First-principles data

AM05 gives InAl2PAs2 (Immm) a volume of 19 Å³/atom. LDA predicts that intermetallic TiIr2Ga (I4/mmm) has a volume of 14 Å³/atom. MACE-MPA-0 (machine-learned potential) gives intermetallic BaPtSn3 (I4mm) a volume of 28 Å³/atom. r²SCAN+rVV10 gives GeSi3 (P2/m) (-1.5% biaxial strain in the (010) plane) a volume of 20 Å³/atom. MACE-MPA-0 (machine-learned potential) predicts that copper tin arsenide (CuSnAs2) (I-42d) has a volume of 25 Å³/atom. PET-OMat-S (machine-learned potential) predicts that MgBeSn2P2As2 (P1) has a volume of 24 Å³/atom. BEEF-vdW predicts that scandium silver telluride (ScAgTe2) (P-3m1) has a volume of 27 Å³/atom. r2SCAN gives Rb2FeBr4 (I4/mmm) (remark: not the ground state) a volume of 34 Å³/atom. PET-OMAD-S (machine-learned potential) gives half-Heusler TiCoSb (+2.4% biaxial strain in the (001) plane) a volume of 17 Å³/atom. r2SCAN gives intermetallic LuCuCd (P63/mmc) a volume of 20 Å³/atom. r2SCAN predicts that Ca6S5Se (C2/m) (-3% uniaxial strain along [100]) has a volume of 23 Å³/atom. OFR2 predicts that lanthanum copper indium oxide (LaCu2InO4) (P-3m1) (-3% biaxial strain in the (0001) plane) has a volume of 15 Å³/atom. r2SCAN predicts that aluminum zinc phosphide (Al3Zn5P4) (Cm) has a volume of 16 Å³/atom. LDA gives intermetallic Nb2Ag (P4/nmm) a volume of 17 Å³/atom. PBEsol gives intermetallic NbVRh4Sn2 (Cmmm) (remark: not the ground state) a volume of 15 Å³/atom. PET-MAD-S 1.6 (machine-learned potential) predicts that ZrSi2C3 (Imm2) has a volume of 12 Å³/atom.